At the r²SCAN+rVV10 level, monoclinic C13H19NO2 [Cc, #9] shows a hole effective mass along the c axis of 12 m_0.

According to r²SCAN, triclinic Ag5Au3S4 [P1, #1] has an effective mass of holes at 5° to the ac-plane normal of 0.69 m_0, a mh* (8° from a) of 2.3 m_0 and a hole effective mass mh* at 7° from the (001) normal of 8.6 m_0.

According to r²SCAN+rVV10, monoclinic Tl3La2HoS6 [C2/m, #12] has an effective mass of holes along c* of 0.26 m_0, a hole effective mass along [100] of 0.60 m_0 and an effective hole mass parallel to b of 0.61 m_0.

According to r²SCAN+rVV10, trigonal Cs2GdYTe4 [P-3m1, #164] has a valence-band hole effective mass within the ab plane of 0.48 m_0.

According to r²SCAN, rhombohedral Li3Tl3PtO8 [R-3m, #166] has a valence-band hole effective mass within the ab plane of 3.9 m_0 and a hole effective mass along the c axis of 3.6 m_0.

According to r²SCAN, tetragonal BaLa2ZnO5 [I4/mcm, #140] has a valence-band hole effective mass within the ab plane of 1.5 m_0 and a hole effective mass along the c axis of 1.4 m_0.

At the r²SCAN level, trigonal PbGe2O6 [P-31m, #162] shows a valence-band hole effective mass within the ab plane of 12 m_0 and a hole effective mass along the c axis of 1.6 m_0.

According to r²SCAN+U, monoclinic Ba3Mn2NbO9 [C2/m, #12] has a hole mass mh at 3 degrees from [10−1] of 0.18 m_0, an effective hole mass parallel to b of 3.6 m_0 and a hole mass mh at 17 degrees from [101] of 4.6 m_0.

At the r²SCAN level, monoclinic AlPO4 [C2, #5] shows a hole effective mass at 5° from the normal to the bc plane of 13 m_0, an effective hole mass parallel to b of 22 m_0 and a valence-band hole effective mass at an angle of 5° to c of 31 m_0.

According to r²SCAN+rVV10, monoclinic Li(NH3)2Br [C2/c, #15] has a valence-band hole effective mass at an angle of 17° to c of 4.7 m_0, a hole effective mass at 17° from the normal to the bc plane of 12 m_0 and an effective hole mass parallel to b of 16 m_0.

At the r²SCAN level, KCo2Se3 [P21/m] shows a valence-band hole effective mass at an angle of 8° to c of 1.1 m_0, an effective hole mass parallel to b of 2.0 m_0 and a hole effective mass at 8° from the normal to the bc plane of 9.2 m_0.

At the r²SCAN level, trigonal SrCa3N2I2 [P3m1, #156] shows a valence-band hole effective mass within the ab plane of 10 m_0 and a hole effective mass along the c axis of 17 m_0.